Computed values

gaseous Ru(Me-amd)2(CO), name: carbonylbis(N,N'-dimethylacetamidinato)ruthenium
functional: ωB97X-D3(BJ)
ZPVE: 7.412 eV